First-principles data

- BaNdO(BO3) (R32, No. 155): r²SCAN V/N 15.3 Å3/atom
- WReTe2 (Pm, No. 6): r2SCAN+rVV10 ΔH_f -0.04 eV atom⁻¹
- BrCl (Cmcm, No. 63): vdW-DF2 magnetic moment per atom 0.00 μ_B/atom
- CaMg2 (Fd-3m, No. 227): phonons alone in PBEsol, at 300 K electronic mean free path ℓ at room temperature 13.6 nm
- Na2ZrS3 (C2/m), temperature: 300, bands: hse06, carriers: holes, doping: 19: derived from HSE06 and from r2SCAN's bands fitted to HSE06's (with spin-orbit coupling) calculated E_g^SOC 2.68 eV
- KSnO2F (P4/mmm, No. 123): HSE calculated E_g^dir 2.60 eV
- LaCd2SbO6 (R-3, No. 148): r2SCAN, averaged at 300 K average hole effective mass 2.84 m_e
- ZrMoSi (Pnma, No. 62): r²SCAN solar absorptance α_s (flat surface) 44 %, localized surface plasmon resonance quality factor −ε_1/ε_2 at 450 nm 0.00, reflectance at 450 nm 50 %, polarization contrast in reflectance at 450 nm 4 points
- ThMn2Fe3 (P6mm, No. 183): r²SCAN largest site-resolved magnetic moment 3.24 μ_B, μ_0M 0.00 T, abs((N_↑ − N_↓)/(N_↑ + N_↓)) at E_F 0.0 %, min(E_non-FM) − E_FM -34 meV per magnetic atom
- HgBr2 (P42/nmc, No. 137): HSE06+D3 ΔH_f -0.52 eV atom⁻¹; vs lab value: HgBr2 (Cmc21): formation enthalpy -170.7 kJ/mol (298 K)
- Sr4SiI4 (C2/m): r2SCAN+rVV10 magnetic moment per atom 0.00 μ_B/atom
- LiPd2In (I4/mmm, No. 139): r²SCAN theoretical density 8.96 g/cm³, ΔE vs. competing phases -60 meV per atom, atomization energy per atom 3.68 eV atom⁻¹, Fermi-level density of states 0.23 per eV per atom